| Compound | Symmetry | Case | Method | Remark | Result | lab value |
|---|---|---|---|---|---|---|
| BiSbS3 | Cm | 2D sheet, 2 layers | PBE+D3(BJ) | - | effective mass of electrons 0.39 m0 | - |
| FeB-type LaSi | - | (010) surface, 7.9 Å film | r²SCAN | doubtful: it includes the strain energy of another functional's geometry | γ_surf 0.8 J/m2 | - |
| Cd2SSe | R-3m | - | WC | doubtful | density of states N(E) averaged over approximately E_F ± 0.2 eV 0.129 states/eV per atom | - |
| Cd8S5Se3 | P3m1 | Al substituting for Cd (site 7 of 8), 12.5% Al | GGA-PBEsol | - | computed ε(lowest unoccupied) − ε(highest occupied) 0.000 eV | - |
| Na3As-type Li3P | - | (10-10) surface, 14.6 Å film | GGA-PBEsol | - | average nearest-neighbor distance 2.382 angstrom; film thickness t from the outermost nuclear positions 13.19 angstrom; shortest interatomic distance 2.240 angstrom | - |
| ordered Ge0.5Si0.5C | R3m | - | PET-MAD-S 1.6 (machine-learned potential) | - | volume per atom 11 Å3/atom | - |
| ordered Cd0.5Zn0.5S | P3m1 | (11-20) surface, 6.0 Å film | HSE06@PBE | - | electron affinity 3.7 eV | - |
| TaGe2 | Fddd | (001) surface, 11.1 Å film | GGA-PBEsol | - | average nearest-neighbor distance 2.594 angstrom; film thickness t from the outermost nuclear positions 9.318 angstrom; shortest interatomic distance 2.536 angstrom | - |
| ε-Ti2N | P42/mnm | - | GGA-PBE | - | density of states N(E) averaged over approximately E_F ± 0.2 eV 0.493 states/eV per atom | - |
| CuAu-ordered In0.5Ga0.5Sb | - | neutral vacancy on the gallium sublattice, 32-atom cell | GGA-PBE | - | mean radial displacement of the defect's first coordination shell (positive outward) -0.312 angstrom; max. displacement of host atoms 0.332 angstrom | - |
| Ti8CN3 | Cmmm | (100) surface, 10.4 Å film | GGA-PBEsol | - | average nearest-neighbor distance 2.039 angstrom; film thickness t from the outermost nuclear positions 9.562 angstrom; shortest interatomic distance 1.988 angstrom | - |
| InAl2PAs2 | Imm2 | neutral vacancy on the aluminum sublattice (next to 2 As and 2 P), 30-atom cell, from the pure elements | GGA-PBE | - | ΔE_f 4.3 eV | - |
| Mg4CdSe5 | Cm | neutral Mg vacancy (site 3 of 4), 30-atom cell, from the pure elements | r2SCAN+rVV10 | doubtful: it includes the strain energy of another functional's geometry | ΔE_f 5.8 eV | - |
| CdPbSSe | R3m | (11-20) surface, 8.2 Å film | HSE06@PBE | - | electron affinity 3.4 eV | - |
| AgReO4 | I41/a | - | GGA-PBEsol | - | relative permittivity ε_r (electronic contribution, averaged over directions) 5.334; zero-frequency electronic refractive index (directional average) 2.309 | - |
| ordered Mg0.5Cd0.5Se | R-3m | (11-20) surface, 7.9 Å film | GGA-PBEsol | - | ionization potential (IP) 5.1 eV | - |
| KRb2Au3Sb2 | R-3m | - | GGA-PBE | doubtful | effective mass of electrons 0.39 m0 | - |
| ordered ScGa0.5Al0.5Se3 | R3 | - | PET-OMAD-S (machine-learned potential) | - | elastic modulus C44 26.58 GPa; ω_max(Γ) of the simulation cell 294.6 cm⁻¹; ν (Hill average) 0.331; polycrystalline longitudinal elastic wave velocity v_l 4.678 km/s; speed of sound (shear waves, polycrystal) 2.350 km/s; Debye temperature (elastic) 279.0 K | - |
| ordered In0.25Ga0.75P | Cm | (010) surface, 9.8 Å film | PBE0@PBE | - | ionization potential (IP) 6.0 eV | - |
| Fe2Ni3 | - | slab model of the (100) surface, about 7 Å thick ({211} on the underlying cubic axes), with Pd for the outermost Fe | GGA-PBE | - | density of states N(E) averaged over approximately E_F ± 0.2 eV 1.009 states/eV per atom; spin polarization around the Fermi energy -68.47 %; highest spin moment of any atom 2.656 μ_B | - |
| WC-type TaC | P-6m2 | - | GGA-PBE | - | compression modulus 293 GPa | TaC (Fm-3m): bulk modulus = 330 GPa |
| TiCu2 | Cmcm | (001) surface, 4.4 Å film | r²SCAN | - | work function 4.6 eV | - |
| ordered Sn0.5Ge0.5Se | Pmc21 | 2D sheet, 3 layers | HSE06@PBE | - | computed energy gap 1.0 eV | - |
| r-BN | R3m | sheet, 3 layers | rev-vdW-DF2 | doubtful | ionization potential (IP) 5.8 eV | - |